| compound | case | method | interatomic distance r(Ge-O) for the bond to the departing group [Å] |
|---|---|---|---|
| water-solvated GeF$_{3}$-OSi(OH)$_{3}$ | reactant, before attack at the bond written as a dash | B3LYP-D4/C-PCM | 1.718 |